{"formula": "bare Ru(0001)", "case": "reaction [CO2]H* + RuO4 → [CO2]ORuO2(OH)* at a full inhibitor layer of HCOOH (bound by HCOOH → CHO2* + ½ H2; 7.6 per nm²), 1.57 nm² cell", "xc": "r2SCAN+rVV10", "Bader net atomic charge of the reacting C at the saddle point [e]": 1.65, "Bader net atomic charge of the reacting H at the saddle point [e]": 0.32}
{"formula": "α-cristobalite SiO2(101) surface with a single-silanol density of 4.9 nm⁻²", "case": "reaction O-AlMe(OiPr)* + H → O-Al(OiPr)(CH2)* + H2 (hydrogen abstraction by a radical; following O-H* + AlMe2(OiPr) → O-AlMe(OiPr)* + CH4; the grafted Al is bonded to one O and one OH of the surface), cell cross-section 1.63 nm² parallel to the surface", "xc": "r2SCAN+rVV10", "Bader net atomic charge on the reacting C atom, transition state [e]": -0.78}